First-principles data

DFT-r2SCAN run on rhombohedral Nb2WV3C3 (R3) finished: enthalpy of mixing ΔH_mix from the P3m1 end members NbVC and WVC = -10.77 meV atom⁻¹